Formula	Symmetry	Theory	Theoretical bandgap [eV]
Np4As3P	Im-3m, cubic	HSE	0.0
La2AuGe	Fm-3m	optPBE-vdW	0.0
La2Ni2Ga	C2/c	GGA-PBEsol	0.0
Hf2Zr3C5	C2/m	r²SCAN	0.0